Calculated properties

According to r2SCAN+rVV10, the reaction [C2H3O2]* + Ru(acac)2(CO)2 → [C2H3O2]Ru(acac)2(CO)* + CO (Ru(acac)2(CO)2 = bis(acetylacetonato)dicarbonylruthenium) at a full inhibitor layer of acetic acid (bound by AcOH + OH* → C2H3O2* + H2O; 3.4 per nm²) on amorphous SiO2 with 4.1 OH per nm² (1.45 nm² cell) (remark: an unconfirmed saddle; one patch of a glass that a learned potential made; the slab has a lower form) has a reacting Ru-O distance at the transition state of 2.67 Å and a reacting Ru-C distance at the transition state of 2.77 Å.